We ran r²SCAN on Ni$_{2}$ZnSi$_{2}$ in P$\bar{3}$m1, #164 and found that its L* is 75, its colour parameter a* is -2, its color parameter b* is -2 and its CIE 1976 a,b chroma is 3.
We ran r²SCAN on Lu$_{2}$Mo$_{2}$C$_{3}$ in C2/m, #12 and found that its L* is 73, its colour parameter a* is -1, its color parameter b* is 3 and its CIE 1976 a,b chroma is 3.
When Ag6ZnGa2 in C2/m is calculated with r²SCAN, the L* is 89, the colour parameter a* is 1, the color parameter b* is 5 and the CIE 1976 a,b chroma is 5.
We ran r²SCAN on Hf$_{4}$GaSiC$_{2}$ in P$\bar{6}$m2, #187 and found that its L* is 75, its colour parameter a* is 2, its color parameter b* is 4 and its CIE 1976 a,b chroma is 5.
We ran r²SCAN on CoRuAlSi in Pmmm, #47 and found that its L* is 75, its colour parameter a* is -2, its color parameter b* is 0.00 and its CIE 1976 a,b chroma is 2.
When Ca2Zn4GaAl3 in P-4m2 is calculated with r²SCAN, the L* is 81, the colour parameter a* is -3, the color parameter b* is 4 and the CIE 1976 a,b chroma is 5.
We ran r²SCAN on Ba$_{2}$Ge$_{3}$ in Cmcm, #63 and found that its L* is 67, its colour parameter a* is 1, its color parameter b* is -5 and its CIE 1976 a,b chroma is 5.
When NdNiO2 in P4/mmm is calculated with r2SCAN+U, the L* is 50, the colour parameter a* is -3, the color parameter b* is -6 and the CIE 1976 a,b chroma is 7.
When Mg$_{4}$RhSn$_{2}$ in Cmmm, #65 is calculated with r²SCAN, the L* is 77, the colour parameter a* is 2, the color parameter b* is 1 and the CIE 1976 a,b chroma is 2.
When Au$_{6}$Zn$_{8}$Ga in R$\bar{3}$, #148 is calculated with r²SCAN, the L* is 84, the colour parameter a* is 2, the color parameter b* is 1 and the CIE 1976 a,b chroma is 3.
When Zr$_{4}$PTe$_{5}$ in C2/m, #12 is calculated with r2SCAN+rVV10, the L* is 72, the colour parameter a* is 1, the color parameter b* is 12 and the CIE 1976 a,b chroma is 12.
We ran r²SCAN on BaZn2AlSi in Imm2 and found that its L* is 78, its colour parameter a* is -2, its color parameter b* is -3 and its CIE 1976 a,b chroma is 4.
When Sr3Bi4 in Cmcm is calculated with r2SCAN+rVV10, the L* is 76, the colour parameter a* is 1, the color parameter b* is 3 and the CIE 1976 a,b chroma is 3.
We ran r²SCAN on LaIrAuSn2 in P21/m and found that its L* is 74, its colour parameter a* is 0.00, its color parameter b* is 5 and its CIE 1976 a,b chroma is 5.
We ran r²SCAN on Ta$_{2}$NbW in P4/mmm, #123 and found that its L* is 75, its colour parameter a* is 3, its color parameter b* is 0.00 and its CIE 1976 a,b chroma is 3.
We ran r²SCAN on CaY$_{3}$S$_{4}$ in I4/mmm, #139 and found that its L* is 85, its colour parameter a* is -5, its color parameter b* is 70 and its CIE 1976 a,b chroma is 70.